Compound & Space group & Case & measured & Method & Remark & Formation energy [eV atom⁻¹] \\
\hline
LiNiSe₂S₂ & P2/m, No. 10 & - & - & DFT-PBE & - & -0.40 \\
tetragonal YPO₄ & - & - & - & SevenNet-l3i5 (machine-learned potential) & - & -3.03 \\
ZrTaSiGe & Pmm2 & - & - & DFT-PBE & - & -0.34 \\
RuKCsF₆ & F4̄3m, No. 216 & - & - & DFT (LDA) & - & -2.49 \\
ScSbSeTe₂ & R3m, No. 160 & - & - & PBE+D3(BJ) & - & -0.77 \\
ordered Ba₀.₅Ca₀.₅HfO₃ & Imm2, No. 44 & - & - & RPBE & doubtful: it includes the strain energy of another functional's geometry & -3.24 \\
Nb₂ZrSnS₈ & P3m1, No. 156 & - & - & DFT (LDA) & doubtful: it includes the strain energy of another functional's geometry & -1.21 \\
tetradymite-type Sb₂SeTe₂ & - & - & - & MACE-MPA-0 (machine-learned potential) & doubtful: it includes the strain energy of another functional's geometry & -0.21 \\
GeSb₂Se₂Te₂ & Imm2, No. 44 & - & - & DFT (LDA) & - & -0.05 \\
Al₂GaP₂As & Cm, No. 8 & - & - & SevenNet-l3i5 (machine-learned potential) & - & -0.53 \\
PbZrSr₂O₆ & P4/mmm, No. 123 & - & - & DFT (LDA) & - & -2.85 \\
GaHg₂ & P6̄2m, No. 189 & - & - & r2SCAN+rVV10 & doubtful: it includes the strain energy of another functional's geometry & 0.14 \\
Mo₂Hf₂C₃ & R3m, No. 160 & - & - & DFT-PBE & - & -0.44 \\
T2-Nb₅B₂Si & - & - & - & DFT-PBEsol & - & -0.72 \\
B2CSe & P3m1 & - & - & DFT-PBE & doubtful: it includes the strain energy of another functional's geometry & 0.27 \\
CoHgF₄ & Pbcn, No. 60 & - & - & PBE+U & - & -1.96 \\
LiNO3 & R-3c & - & formation enthalpy = -115.47 kcal/mol, or -1.0015 eV/atom (298 K) & SevenNet-0 (machine-learned potential) & - & -1.02 \\
Al₃B₅As₈ & Pm, No. 6 & - & - & PET-MAD-S 1.6 (machine-learned potential) & - & 0.07 \\
NbTiS₄ & P3m1, No. 156 & - & - & PBE+D3(BJ) & - & -1.27 \\
CdKI₂Br & P4/mmm, No. 123 & - & - & DFT-PBEsol & - & -1.11 \\
RhTaTe₄ & - & nanosheet & - & DFT-PBE & - & -0.41 \\
ordered Mg₀.₂₅Zn₀.₇₅O & R3̄m, No. 166 & - & - & PBE+D3(BJ) & doubtful: it includes the strain energy of another functional's geometry & -1.70 \\
Ge₂ScSbTe₅ & Cm, No. 8 & - & - & MACE-MPA-0 (machine-learned potential) & - & -0.39 \\
HfGe₃Si₂N₈ & Pm, No. 6 & - & - & MACE-MPA-0 (machine-learned potential) & - & -0.64 \\
InAuCl₄ & R3̄m, No. 166 & - & - & PBE+D3(BJ) & - & -0.52 \\
PbB₂GeO₆ & R3̄, No. 148 & - & - & MACE-MPA-0 (machine-learned potential) & - & -2.10 \\
GeTiO4 & Cmmm & - & - & DFT-r2SCAN & - & -2.59 \\
NiPd₂Si₆ & Immm, No. 71 & - & - & DFT-PBE & - & -0.24 \\
Sr2ZrSnO6 & P4/mmm & - & - & DFT-PBE & - & -2.73 \\
SrSiSb₂ & P3m1, No. 156 & - & - & SCAN & doubtful: it includes the strain energy of another functional's geometry & 0.08 \\
ScB₂N₃ & C2/m, No. 12 & - & - & PET-OMat-S (machine-learned potential) & - & -0.99 \\
TaAl₂ & P6/mmm, No. 191 & - & - & RPBE & - & -0.14 \\